Calculated properties

rock-salt ClCs (space group Fm-3m, cubic), (001)-oriented surface, 10.4 Å film / DFT (LDA) / electron affinity 1.45 eV
wurtzite InSb (space group P63mc), (11-20) surface, 4.6 Å film / DFT-PBEsol / electron affinity 3.70 eV [observed: InSb (phase not stated): electron affinity = 4.59 eV (77 K)]
cristobalite-type GeO2 (space group P41212, tetragonal), (001)-oriented surface, 10.8 Å film / DFT-PBEsol / electron affinity 5.92 eV
Ge4Se3Sn2Te3 (space group Cm, monoclinic), (010)-oriented surface, 6.3 Å film / rev-vdW-DF2 / electron affinity 4.38 eV
delafossite AgAlO2 (space group R-3m, rhombohedral), (11-20)-oriented surface, 8.6 Å film / DFT-PBEsol / electron affinity 3.72 eV
theta-Al2O3, (100)-oriented surface, 17.4 Å film / DFT-PBE / electron affinity 2.57 eV [observed: Al2O3 (phase not stated): electron affinity = 1.92 eV]
AlCdInS4, neutral point defect V_{S} (next to 3 Cd and 1 In) in a sheet, 28-atom cell / DFT-PBE (remark: doubtful) / electron affinity 4.03 eV
hexagonal LaCl3 (space group P63/m), (0001) surface, 4.3 Å film / r2SCAN+D4 / electron affinity 3.23 eV
BaO6Ta2 (space group Pbam, orthorhombic), (100)-oriented surface, 9.1 Å film / DFT (LDA) / electron affinity 3.46 eV
Hf2KLaO6 (space group Imm2, orthorhombic), (100)-oriented surface, 8.8 Å film / DFT-r2SCAN (remark: doubtful: the cells may differ in a second way, such as a distortion that only some of them made, so their differences needn't come from the stated change) / electron affinity 2.24 eV
PbSnBr6 (space group R3), sheet, 2 layers / HSEsol (remark: doubtful) / electron affinity 5.25 eV
3R-MoSe2, 2D form, 1 layer / revTPSS / electron affinity 3.81 eV
AsBi2Sb3Se4Te5, 2D form / DFT-PBE (remark: doubtful) / electron affinity 4.35 eV
Ga3Al2Sb5, (11-20) film, about 9 Å thick ({110} on the underlying cubic axes), with P for the outermost Sb / DFT-PBE / electron affinity 4.47 eV
ordered Mg0.5Zn0.5O (space group R-3m, rhombohedral), (11-20)-oriented surface, 9.1 Å film / DFT (LDA) / electron affinity 3.90 eV
AsCdIZn (space group R3m, rhombohedral), (11-20)-oriented surface, 8.9 Å film / DFT-PBEsol / electron affinity 3.90 eV